compound	system	theory	remark	result
bare C54-TiSi2(001)	surface Ti atom (bonded to 7 Si, and to N of the adsorbate; 0.1 Å above the adsorbate-free surface's top heavy atom) beside reacted Ti(NEtMe)4 (split into C9H24N3Ti (on Si and Ti) and C3H8N (on Ti)), coverage 0.64 per nm²	r²SCAN ΔSCF on r²SCAN+rVV10 geometries	its lab check passed, but had no case like this; the thin slab distorts; the surface is metastable, as it has a lower form; its calibration, in a metal, may not carry over; other products may be lower	binding energy of the Ti 2p3/2 photoemission line (zero at the Fermi level, calibrated using one measured line) 453.94 eV
pristine anatase TiO2(101)	surface Ti atom (bonded to 5 O, and to Cl of the adsorbate; 0.8 Å below the adsorbate-free surface's top heavy atom; one of 2 alike) beside reacted SiHCl3 (split into Cl2HSi (on O and Ti) and Cl (on Ti)), coverage = 0.86/nm2	HSE06 ΔSCF on r²SCAN+rVV10 geometries	its lab check passed, but had no case like this; its calibration, in a metal, may not carry over; other products may be lower; less sure for a transition metal in a compound	Ti 2p3/2 binding energy (referenced to the vacuum level of the adsorbate-free surface, calibrated to one measured line) 463.48 eV